{"formula": "Q³ α-cristobalite SiO2(101) surface (4.9 SiOH nm⁻²)", "case": "band of the antisymmetric C-H stretch of CH3 bonded to N (the higher in wavenumber of 2 such; 9 modes per cell) at the reacting site after the step Zn-O-H* + Hf(NMe2)4 → Zn-O-Hf(NMe2)3* + HNMe2 (earlier: ZnMe2 binds at O-H and loses Me as CH4, then H2O replaces the grafted group's Me with OH, releasing CH4), lateral cell size 1.6 nm²", "xc": "DFT-PBEsol", "remark": "not checked against measurements; the product may have lower forms; rough, from few k-points", "infrared intensity (per cell, summed over both in-plane directions) [km/mol]": 150}